First-principles data

Ga8As5Sb3 [Pmm2], neutral As vacancy (site 3 of 4), 32-atom cell, from the pure elements
functional: r2SCAN+rVV10
formation energy: 3.64 eV

NbK3Se2Te2 [Fmm2]
functional: WC
average electron effective mass: 0.95 m₀